Simulation summary

BiInSe3 (R3m)
functional: r²SCAN
remark: signs depend on the cell's orientation
second-order NLO tensor element d33: 60.6 pm/V
second-order NLO tensor element d22: 35.8 pm/V
second-order NLO tensor element d31: 22.3 pm/V

hexagonal La₃CuGeS₇ (P6₃)
functional: r²SCAN
remark: signs depend on the cell's orientation
second-order NLO tensor element d31: 5.62 pm/V
second-order NLO tensor element d33: -3.46 pm/V